DFT-HSE06 run on orthorhombic AgK₂Sb (Cmcm) finished: calculated widest DOS gap near the Fermi level E_F = 1.682 eV, calculated E_gap (HOMO-LUMO) = 1.682 eV
DFT-HSE06 run on Fe6PdNi5 (Cmmm), (010) surface, 15.9 Å film finished: net magnetization = 1.89 μ_B/atom
DFT-r2SCAN run on Heusler TiCu2In (Fm-3m) finished: density of states within about 0.4 eV of the Fermi energy = 0.471 states/eV per atom
rev-vdW-DF2 run on Rh₅Cr₂, (001)-oriented slab, approximately 10 Å in thickness, {11-23}-oriented with respect to the parent hexagonal axes finished: density of states within about 0.2 eV of the Fermi energy = 1.275 states/eV per atom, DOS spin polarization near E_F = 10.15 %, maximum site-projected spin moment = 2.347 Bohr magnetons
DFT-HSE06 run on cubic Fe₃As (Pm-3m), (111) surface plane, 8.3 Å thin film finished: calculated band gap = 0.00 eV
DFT-PBEsol run on cubic KCuF₃ (potassium trifluorocuprate(II)) (Pm-3m), neutral H interstitial (Hᵢ), 40-atom simulation cell finished: density of states within about 0.4 eV of the Fermi energy = 0.342 states/eV per atom
AM05 run on Au2InAl3 (P-4m2) finished: density of states within about 0.4 eV of the Fermi energy = 0.282 states/eV per atom
DFT-HSE06 run on MoCr2 (P63/mmc), (10-10) surface, 12.4 Å film finished: calculated band gap = 0.00 eV
DFT-PBEsol run on tetragonal ordered BaMnAl₀.₅In₂.₅ (I4/mmm) (remark: not the ground state) finished: energy relative to the composition-weighted average of BaMnAl₃ and BaMnIn₃ in their Pm-3m forms = 21.32 meV atom⁻¹, Poisson's ratio ν_H in the Hill approximation = 0.240, isotropic aggregate V_P = 3.971 km/s, v_t (polycrystal) = 2.323 km/s, Debye temperature from elastic constants = 261.2 K
DFT-PBEsol run on tetragonal Zn₂CoMn (P4mm) (remark: doubtful: it relaxed to a cell whose proportions differ from the given one's by over 8%) finished: density of states within about 0.4 eV of the Fermi energy = 0.575 states/eV per atom, maximum site-projected spin moment = 1.948 Bohr magnetons
EAM (force field) run on trigonal Cu₃NiCo₂ (P3m1), (11-20) surface plane, 6.2 Å thin film finished: surface energy = 1.93 J m-2
DFT-HSE06 run on orthorhombic AlIn₅ (Cmmm) (remark: doubtful: it includes the strain energy of another functional's geometry) finished: formation energy = 0.07 eV/atom
DFT-HSE06 run on Cu3BiSe4 (Pmn21), (110) surface, 10.4 Å film (remark: doubtful: it includes the strain energy of another functional's geometry) finished: surface energy = 0.25 J m-2
DFT-PBEsol run on triclinic ordered W₀.₅Mo₄.₅Ge₂Si (P1), substitutional Sn on the Si site (Sn_Si) (next to 10 Mo), 1 out of 4 finished: substitution energy = 1.86 eV
DFT-HSE06 run on hexagonal CoTi₆S₂ (P-62m), (10-10) surface plane, 5.8 Å thin film (remark: doubtful: it includes the strain energy of another functional's geometry) finished: surface energy = 1.71 J m-2
MS1 run on tetragonal GeSc₂Te₄ (I-4m2) finished: calculated lowest direct bandgap = 0.512 eV